Pt deposition on an Pt(111) substrate by thermal ALD with sequential exposures to PtF6 and then HCHO (doses: 10 Pa for 2 s then 100 Pa for 10 s, with 5 s purges) was studied in a mean-field microkinetic model on rev-vdW-DF2 (worse than guessing on published processes) (remark: this model missed its lab check; etching; that may be false, as this functional puts deposition too far uphill), where its net number of Pt atoms deposited per unit area per cycle at 400 °C equals -0.90 atoms/nm².